DFT results

monoclinic NiPdTe3 [Pm]
functional: r²SCAN
mean Bader charge (Ni): 0.08 e
mean Bader charge (Pd): -0.17 e
mean Bader charge (Te): 0.03 e

orthorhombic K2Li4BiSb [Pmm2]
functional: HSE
theoretical band gap: 1.15 eV

fresnoite (Ba2TiSi2O8)
functional: r²SCAN
field gradient Vzz (Ba): -15.5 ×10²¹ V/m²
field gradient's asymmetry (Ba): 0.27
quadrupole coupling size (Ba): 88.7 MHz
highest NQR line (Ba): 44.9 MHz
field gradient Vzz (Ti): 1.35 ×10²¹ V/m²
field gradient's asymmetry (Ti): 0.00

orthorhombic Ti2VSbN [Cmcm], antimony-121 Mössbauer spectra
functional: r²SCAN
isomer shift against InSb (Sb): 1.57 mm/s
quadrupole coupling (Sb): -9.67 mm/s
field gradient Vzz (Sb): 22.1 ×10²¹ V/m²
field gradient's asymmetry (Sb): 0.33

Na2SrOsO6 [P21/c]
functional: HSE
theoretical band gap: 2.13 eV

LaNi2GaN [Cmcm]
functional: r²SCAN
interband ε2 (3 eV): 8.1
interband ε2 (5 eV): 6.1

hexagonal Pd3Al2 [P6_3/mmc]
functional: r²SCAN
formation energy: -0.71 eV per atom

monoclinic RbCoMoCl6 [C2]
functional: HSE
theoretical band gap: 3.30 eV